{"compound": "Co3CuAl4", "space_group": "P4/mmm", "system": "neutral Co vacancy (site 2 of 2), 32-atom cell, from the pure elements", "method": "r2SCAN", "ΔEf [eV]": 1.21}
{"compound": "Au₇AgSn₂Sb₂", "space_group": "C2/m", "method": "PBEsol", "density of states within about 0.4 eV of the Fermi energy [states/eV per atom]": 0.401}
{"compound": "Ca2Co2GeN", "space_group": "Immm", "method": "MACE-MPA-0 (machine-learned potential)", "volume per atom [Å³/atom]": 16.9}
{"compound": "In₂AsBi", "space_group": "P4̄m2", "system": "neutral indium vacancy, 32-atom supercell", "method": "r2SCAN", "average outward relaxation of the first-neighbor shell around the defect [Å]": -0.395, "largest atomic shift in the host crystal [Å]": 0.603}
{"compound": "ScZrRh₂", "space_group": "Fm3̄m", "system": "(110) face, 11.4 Å thick layer", "method": "HSE06", "remark": "doubtful: it includes the strain energy of another functional's geometry", "E_surf [J m-2]": 1.45}
{"compound": "SrPbTi₂O₆", "space_group": "C2/m", "system": "neutral strontium vacancy, 40-atom supercell", "method": "DD-r²SCANH", "calculated width of the largest electronic gap close to EF [eV]": 3.107, "calculated highest occupied to lowest unoccupied eigenvalue gap [eV]": 3.107, "measured": "Pb0.5Sr0.5TiO3 (alloy): optical gap = 3.55 eV (film)"}
{"compound": "ScZrPSe", "space_group": "R3m", "system": "neutral Se vacancy, 52-atom cell, from the pure elements", "method": "PET-OMat-S (machine-learned potential)", "ΔEf [eV]": 3.71}
{"compound": "PbSn2S2Se", "space_group": "Cmc21", "system": "(100) surface, 11.3 Å film", "method": "r2SCAN", "electron affinity [eV]": 3.50}
{"compound": "BaGaSnSb₃", "space_group": "P2₁/m", "method": "PBEsol", "volume per atom [Å³/atom]": 31.7}
{"compound": "Mo₂Cr₃Fe", "space_group": "R3̄m", "method": "vdW-DF3-opt2", "density of states within about 0.4 eV of the Fermi energy [states/eV per atom]": 1.349}
{"compound": "RhPt₂ZnO₆", "space_group": "Cmmm", "method": "PBEsol", "density of states within about 0.4 eV of the Fermi energy [states/eV per atom]": 0.300, "spin polarisation in the vicinity of the Fermi level [%]": -21.27, "largest single-site spin moment (m_max) [μ_B]": 0.275}
{"compound": "Rh₂CuAl₈", "space_group": "C2/m", "system": "(010) face, 13.6 Å thick layer", "method": "r2SCAN", "density of states within about 0.2 eV of the Fermi energy [states/eV per atom]": 0.259}